CsNa₂H₂F [Immm], (0 1 0) facet, 9.2 Å film / HSE06 / vertical distance between the film's topmost and bottommost nuclei: 7.196 Å / minimum interatomic distance: 2.168 Å
CoIn₆Bi₂ [P6̄2m], (101̄0) facet, 20.7 Å film / r²SCAN (remark: doubtful: the cells may differ in a second way, such as a distortion that only some of them made, so their differences needn't come from the stated change) / vertical distance between the film's topmost and bottommost nuclei: 17.77 Å
HNiOCl [R3m], (0 1 0) facet, 4.9 Å film / PBEsol / vertical distance between the film's topmost and bottommost nuclei: 3.712 Å / minimum interatomic distance: 0.982 Å
SrHSBr [P6₃mc], (112̄0) facet, 7.0 Å film / r²SCAN / vertical distance between the film's topmost and bottommost nuclei: 4.995 Å / minimum interatomic distance: 1.340 Å
rubidium bisulfide [Cmcm], (1 0 0) facet, 4.9 Å film / HSE06 / vertical distance between the film's topmost and bottommost nuclei: 4.209 Å / minimum interatomic distance: 1.337 Å
β-HCoO₂, (101̄0) facet, 4.1 Å film / r²SCAN / vertical distance between the film's topmost and bottommost nuclei: 3.535 Å / minimum interatomic distance: 0.974 Å
Li2HCl [R-3m], (11-20) surface, 15.0 Å film / r²SCAN (remark: doubtful) / vertical distance between the film's topmost and bottommost nuclei: 14.22 Å
CsRbH2Cl4 [I422], (100) surface, 10.7 Å film / HSE06 / vertical distance between the film's topmost and bottommost nuclei: 9.484 Å / minimum interatomic distance: 1.396 Å
ordered InGaS₀.₅Te₂.₅ [Cm], (0 1 0) facet, 6.2 Å film / HSE06 (remark: doubtful: the cell's symmetry or starting geometry may have kept it from a lower structure) / vertical distance between the film's topmost and bottommost nuclei: 7.214 Å
KInSbH [R3m], (112̄0) facet, 6.8 Å film / HSE06 / vertical distance between the film's topmost and bottommost nuclei: 5.111 Å / minimum interatomic distance: 1.804 Å
SrZnBiH [P3m1], (11-20) surface, 13.5 Å film / HSE06 / vertical distance between the film's topmost and bottommost nuclei: 13.42 Å / minimum interatomic distance: 1.630 Å
K₅H₃F₂ [C2/m], (1 0 0) facet, 11.1 Å film / r²SCAN / vertical distance between the film's topmost and bottommost nuclei: 10.63 Å / minimum interatomic distance: 2.488 Å
Rb₂AgAuH₆ [I4/mmm], (1 0 0) facet, 5.8 Å film / HSE06 / vertical distance between the film's topmost and bottommost nuclei: 5.262 Å / minimum interatomic distance: 1.628 Å
hexagonal YH₃O₃, (0001) facet, 8.7 Å film / HSE06 / vertical distance between the film's topmost and bottommost nuclei: 8.538 Å / minimum interatomic distance: 0.959 Å
BaH₄O₂Br₂ [C2/c], (0 0 1) facet, 15.2 Å film / HSE06 / vertical distance between the film's topmost and bottommost nuclei: 15.29 Å / minimum interatomic distance: 0.962 Å
LiF₂H [R3̄m], (101̄0) facet, 5.2 Å film / HSE06 / vertical distance between the film's topmost and bottommost nuclei: 5.019 Å / minimum interatomic distance: 1.032 Å